{"compound": "Sr2In2O5", "space_group": "C2/m", "system": "(100) surface, 19.2 Å film", "method": "DFT-PBEsol", "ionization potential [eV]": 4.12}
{"compound": "HfTiW14", "space_group": "Cmmm", "system": "neutral W vacancy (site 4 of 6), 32-atom cell", "method": "r2SCAN+SOC", "N(E) within ~0.4 eV of E_F [states/eV per atom]": 0.547}